Task: estimate the RPBE result for B2 MgAu (Pm-3m) (remark: not checked against measurements).
Answer: ρ₀ × λ, isotropic constant electron mean free path 9.10 ×10⁻¹⁶ Ω m²

Q: What does r2SCAN give for HfNi2Si2 (I4/mmm) (remark: not checked against measurements)?
A: The (ρ₀λ)_a, constant mean free path is 11.9 ×10⁻¹⁶ Ω m², the (ρ₀λ)_c, constant mean free path is 7.13 ×10⁻¹⁶ Ω m² and the ρλ averaged over directions at constant λ is 9.71 ×10⁻¹⁶ Ω m².

Q: What does r2SCAN give for LiAg2Al (Fm-3m) (r2SCAN structure)?
A: The ρ₀ × λ, isotropic constant electron mean free path is 8.76 ×10⁻¹⁶ Ω m².

Task: estimate the r2SCAN result for Pd$_2$B (Pnnm) (relaxed using the r2SCAN functional, c the shortest axis and b the longest).
Answer: (ρ₀λ)_a, constant mean free path 12.9 ×10⁻¹⁶ Ω m², ρ₀λ product along b (constant mean free path approximation) 7.73 ×10⁻¹⁶ Ω m², (ρ₀λ)_c, constant mean free path 22.5 ×10⁻¹⁶ Ω m² and ρλ product (constant mean free path, from the direction-averaged conductivity) 11.9 ×10⁻¹⁶ Ω m²

Task: estimate the HSE06 result for BaPdSi3 (I4mm) (r2SCAN structure).
Answer: (ρ₀λ)_a, constant mean free path 12.9 ×10⁻¹⁶ Ω m², (ρ₀λ)_c, constant mean free path 25.0 ×10⁻¹⁶ Ω m² and ρλ product (constant mean free path, from the direction-averaged conductivity) 15.4 ×10⁻¹⁶ Ω m²

Q: What does LAK give for Hg$_3$Li (P6$_3$/mmc) (after r2SCAN structural relaxation)?
A: The (ρ₀λ)_a, constant mean free path is 15.9 ×10⁻¹⁶ Ω m², the (ρ₀λ)_c, constant mean free path is 11.1 ×10⁻¹⁶ Ω m² and the ρλ product (constant mean free path, from the direction-averaged conductivity) is 13.9 ×10⁻¹⁶ Ω m².

Q: What does r2SCAN give for low-temperature Ir$_2$LaSi$_2$ (after r2SCAN structural relaxation)?
A: The (ρ₀λ)_a, constant mean free path is 27.1 ×10⁻¹⁶ Ω m², the (ρ₀λ)_c, constant mean free path is 11.7 ×10⁻¹⁶ Ω m² and the ρλ product (constant mean free path, from the direction-averaged conductivity) is 18.8 ×10⁻¹⁶ Ω m².

Task: estimate the HSE06 result for InAg$_2$Mg (Fm$\bar{3}$m) (remark: not checked against measurements; the lattice has imaginary phonons at 295 K in one or more functionals).
Answer: ρ₀ × λ, isotropic constant electron mean free path 12.2 ×10⁻¹⁶ Ω m²

Task: estimate the HSE06 result for Nb2CAs MAX phase (P63/mmc) (r2SCAN structure).
Answer: (ρ₀λ)_a, constant mean free path 14.1 ×10⁻¹⁶ Ω m², (ρ₀λ)_c, constant mean free path 11.1 ×10⁻¹⁶ Ω m² and ρλ product (constant mean free path, from the direction-averaged conductivity) 12.9 ×10⁻¹⁶ Ω m²

Task: estimate the r2SCAN result for HfNi$_2$Sb (P6$_3$/mmc) (after r2SCAN structural relaxation).
Answer: (ρ₀λ)_a, constant mean free path 12.0 ×10⁻¹⁶ Ω m², (ρ₀λ)_c, constant mean free path 32.2 ×10⁻¹⁶ Ω m² and ρλ product (constant mean free path, from the direction-averaged conductivity) 15.2 ×10⁻¹⁶ Ω m²

Q: What does r²SCAN+SOC give for NaCl-type lutetium bismuthide (after r2SCAN structural relaxation) (remark: without dispersion, so weakly bound layers or chains may lie too far apart)?
A: The ρ₀ × λ, isotropic constant electron mean free path is 56.8 ×10⁻¹⁶ Ω m².

Q: What does HSE06 give for BaPb (Cmcm) (r2SCAN structure, axes c < a < b)?
A: The (ρ₀λ)_a, constant mean free path is 55.6 ×10⁻¹⁶ Ω m², the ρ₀λ product along b (constant mean free path approximation) is 180 ×10⁻¹⁶ Ω m², the (ρ₀λ)_c, constant mean free path is 40.4 ×10⁻¹⁶ Ω m² and the ρλ product (constant mean free path, from the direction-averaged conductivity) is 62.1 ×10⁻¹⁶ Ω m².